DFT results

Crystal & Case & Method & Remark & Distance from In to its nearest bonded P neighbour [Å] & Longest In-P bond distance [Å] & Indium–nitrogen bond distance to the adsorbate [Å] \\
\hline
InP(110) (clean surface) & surface In atom (bonded to 3 P, and to N of the adsorbate; 0.1 Å below the adsorbate-free surface's top heavy atom) beside the adsorbed product of the step NH3 → NH2* + H* (NH3 dissociates at a bond to H), coverage = 0.68/nm2 & r2SCAN+rVV10 & the product may have lower forms & 2.53 & 2.66 & 2.07 \\